Simulation summary

Crystal  Space group  System  Method  Remark  Specific surface energy [J/m^2]
(110)-oriented V$_3$Mo surface  Fm-3m  4.2 Å thick film  HISS  doubtful: it includes the strain energy of another functional's geometry  2.98
(010)-oriented ZrTaW$_2$C$_4$ surface  P2$_1$/m  6.2 Å thick film  PBEsol  -  3.12
Ca3N2  R-3c  (10-10) surface, 5.3 Å film  r²SCAN  -  1.28
(110)-oriented Ta$_4$Nb$_2$C$_5$ surface  C2/m  9.0 Å thick film  PBEsol  -  3.17
Ca2AuGa  Fm-3m  (110) surface, 5.1 Å film  r²SCAN  -  0.70
HfTaSi  I4/mmm  (001) surface, 7.2 Å film  HSE06  doubtful: it includes the strain energy of another functional's geometry  2.05
CuGePS  R3m  (11-20) surface, 7.5 Å film  r²SCAN  -  0.69
(010)-oriented Mg$_2$NiGa$_3$ surface  Cmcm  4.2 Å thick film  HSE06  doubtful: it includes the strain energy of another functional's geometry  1.16
(100)-oriented NbPd$_4$ surface  I4/m  15.6 Å thick film  LDA  doubtful: it includes the strain energy of another functional's geometry  2.49
Pt2CuAl  I4/mmm  (100) surface, 4.0 Å film  optB88-vdW  doubtful: it includes the strain energy of another functional's geometry  1.86
(001)-oriented RbBeI$_3$ surface  C2/m  18.0 Å thick film  PET-OMAD-S (machine-learned potential)  -  0.03
TiSi2C3  P3m1  (11-20) surface, 7.8 Å film  PET-MAD-S 1.6+D3(BJ) (machine-learned potential)  -  2.65
(100)-oriented TaAuAl surface  P4/nmm  8.5 Å thick film  r²SCAN  -  1.97
(11-20)-oriented SrMgPd$_2$ surface  R-3m  6.8 Å thick film  HSE03  doubtful: it includes the strain energy of another functional's geometry  0.85
(001)-oriented BaAg$_2$GeS$_4$ surface  I222  4.0 Å thick film  LDA  doubtful: it includes the strain energy of another functional's geometry  0.50
(10-10)-oriented Rb$_2$LiRhBr$_6$ surface  P-3m1  6.3 Å thick film  TM  doubtful: it includes the strain energy of another functional's geometry  0.14
Mg2TiAu3  P4/mmm  (110) surface, 8.9 Å film  PBEsol  -  1.18
(11-20)-oriented KBiSeTe surface  R3m  6.6 Å thick film  r2SCAN+D4  -  0.51
RaCa2Sb2  P-3m1  (10-11) surface, 11.9 Å film  HSE06  -  0.38
SrLaCo  Cmcm  (100) surface, 7.8 Å film  PBEsol  -  0.69
TiAlV2C4  C2/m  (010) surface, 4.4 Å film  r²SCAN  doubtful: the cells may differ in a second way, such as a distortion that only some of them made, so their differences needn't come from the stated change  3.29
(001)-oriented ZnSn$_4$ surface  Ccce  9.8 Å thick film  PET-OMat-S (machine-learned potential)  -  0.34
(100)-oriented TaRh surface  Pmma  20.4 Å thick film  PBEsol  -  2.52
(110)-oriented NbPdSi surface  Pnma  4.9 Å thick film  PET-OMAD-S (machine-learned potential)  -  2.32